First-principles data

Mg on Ga's site with added H near the interface of Al2O3 on Al0.25Ga0.75N(0001), 3.5 Å into the Al0.25Ga0.75N from interface 1, the Ga face, (0001), of Al0.25Ga0.75N against Al2O3 by r2SCAN meta-GGA (remark: one site in one model; shallow levels aren't counted; its depth differs with its charge) -> lowest-energy charge state over the entire Al0.25Ga0.75N bandgap 0.00 e
Si dangling bond (backed by three N) after H addition, near the interface of Si3N4 on the polar faces of Al0.25Ga0.75N, 1.0 Å into the amorphous Si3N4 from interface 2, the N face, (000-1), of Al0.25Ga0.75N against Si3N4 by r2SCAN meta-GGA (remark: one site in one model; shallow levels aren't counted; a lower structure may be missing; a form with H as a separate proton is probably lower) -> lowest-energy charge state over the entire Al0.25Ga0.75N bandgap 0.00 e